Calculated properties

Calculations on a nanosheet of monoclinic Ti<sub>2</sub>VSe<sub>6</sub> (C2/m) (2L) with mBEEF yield a theoretical bandgap of 0.00 eV.

Calculations on the (100) facet of stannite Cu<sub>2</sub>HgSiTe<sub>4</sub> (I-42m) (slab thickness = 9.1 Å) with PBEsol (remark: doubtful: the gap is so narrow that the bands may be crossed or inverted) yield a theoretical bandgap of 0.05 eV.

With HSE06, we obtain for orthorhombic Sc<sub>2</sub>Co<sub>2</sub>Si (Immm) a theoretical bandgap of 0.00 eV.

Calculations on a (10-10) thin film of Mg<sub>3</sub>Ir<sub>2</sub>PdIn<sub>3</sub> (~13 Å thick, indexed on the ordered crystal's axes, outermost In replaced by Ga) with HSE06 yield a theoretical bandgap of 0.00 eV.

With PBEsol, we obtain for monoclinic OsInO<sub>4</sub> (P2<sub>1</sub>/c) a theoretical bandgap of 0.00 eV.

Calculations on the (001) facet of tetragonal HfZr<sub>2</sub>C<sub>3</sub> (I4/mmm) (slab thickness = 13.9 Å) with LDA yield a theoretical bandgap of 0.00 eV.

With HSE06+D3, we obtain for rhombohedral Y<sub>2</sub>CBr<sub>2</sub> (R-3m) a theoretical bandgap of 1.62 eV.

Calculations on the (001) facet of monoclinic Sc<sub>4</sub>CoSb (C2/c) (slab thickness = 12.6 Å) with SCAN+rVV10 yield a theoretical bandgap of 0.00 eV.

Calculations on monoclinic InGa<sub>3</sub>Al<sub>2</sub>As<sub>6</sub> (C2) with HSE06 yield a theoretical bandgap of 1.59 eV.

Calculations on monoclinic InGa<sub>3</sub>TeSe<sub>2</sub>S (Pm) with GW (G0W0@r2SCAN) yield a theoretical bandgap of 1.80 eV.

With HSE06, we obtain for the (100) surface of Co3B (Pnma) (7.6 Å film) a theoretical bandgap of 0.00 eV. When bulk Co3B (Pnma) is measured, the band gap is 0 eV (a metal, no gap).

Calculations on the (010) facet of orthorhombic TiMo<sub>3</sub> (Cmmm) (slab thickness = 6.7 Å) with HSEsol yield a theoretical bandgap of 0.00 eV.

Calculations on the (001) facet of orthorhombic BaHfSe<sub>3</sub> (Cmcm) (slab thickness = 10.4 Å) with HSE06 yield a theoretical bandgap of 1.96 eV.

Calculations on a (100) film of Mo2RuNi (about 8 Å thick ({110} on the underlying tetragonal axes), with Pt for the outermost Ni) with r2SCAN yield a theoretical bandgap of 0.00 eV.

Calculations on tetragonal VO<sub>2</sub> (I4<sub>1</sub>/amd) with PBEsol yield a theoretical bandgap of 0.00 eV. Experimentally, VO2 (monoclinic) has a band gap of 0.6 eV (semiconducting phase, approximate value).

Calculations on the (10-10) surface of Au2Sn3 (R-3c) (8.4 Å film) with HISS yield a theoretical bandgap of 0.00 eV.

With HSE06, we obtain for triclinic AlPTe<sub>2</sub>Se<sub>2</sub> (P1) a theoretical bandgap of 1.42 eV.

With HSE06, we obtain for orthorhombic Sc<sub>2</sub>Hf<sub>3</sub>Zr<sub>3</sub>N<sub>8</sub> (Fmmm) a theoretical bandgap of 0.00 eV.

Calculations on the (11-20) facet of hexagonal BaAuGe (P-6m2) (slab thickness = 11.1 Å) with BEEF-vdW yield a theoretical bandgap of 0.00 eV.

With PBEsol, we obtain for a (110) thin film of BaVS<sub>3</sub> (~11 Å thick) a theoretical bandgap of 0.00 eV.

Calculations on the (010) surface of SiGe (Fmmm) (14.3 Å film, hydrogen-capped) with HSEsol yield a theoretical bandgap of 0.92 eV. Experiment gives Si0.5Ge0.5 (alloy, amorphous) an optical gap of 1.43 eV (film, hydrogenated a-Si,Ge:H, about 50 at.% Ge, magnetron sputtered, Tauc plot).

With AM05+U, we obtain for tetragonal Ag<sub>2</sub>AuVSe<sub>4</sub> (P-42m) a theoretical bandgap of 0.77 eV.

With HSE06, we obtain for the (010) facet of monoclinic Pb<sub>3</sub>S<sub>2</sub>Se (C2/c) (slab thickness = 12.7 Å) a theoretical bandgap of 1.64 eV.

With r2SCAN, we obtain for the (100) surface of In2Al3P2As3 (C2) (13.6 Å film) a theoretical bandgap of 1.45 eV.

Calculations on the (101) facet of tetragonal NbSn<sub>2</sub> (I4/mcm) (slab thickness = 8.6 Å) with HSEsol yield a theoretical bandgap of 0.00 eV. Experiment gives bulk NbSn2 (Fddd) a band gap of 0 eV (a metal, no gap).

Calculations on the (110) facet of cubic KBaHgSb (F-43m) (slab thickness = 11.6 Å) with HSE06 yield a theoretical bandgap of 1.17 eV.

With HSE12s, we obtain for cubic NbMo<sub>3</sub> (Fm-3m) a theoretical bandgap of 0.00 eV.

With HSE06, we obtain for LiCdInTe3 (P1) a theoretical bandgap of 1.77 eV.

With HSE06, we obtain for a nanosheet of monoclinic InTaOBr<sub>4</sub> (C2) (4L) a theoretical bandgap of 1.53 eV.

Calculations on the (100) facet of monoclinic V<sub>10</sub>Mn (C2/m) (slab thickness = 20.6 Å) with HSE06 yield a theoretical bandgap of 0.00 eV.

Calculations on the (010) facet of monoclinic Ba<sub>2</sub>CN<sub>2</sub>Br<sub>2</sub> (C2/m) (slab thickness = 11.5 Å) with HSE06 yield a theoretical bandgap of 4.00 eV.

With HSE06, we obtain for a (10-10) thin film of Hf<sub>3</sub>RhCo<sub>2</sub>Al<sub>3</sub> (~12 Å thick, indexed on the ordered crystal's axes, outermost Hf replaced by Nb) a theoretical bandgap of 0.00 eV.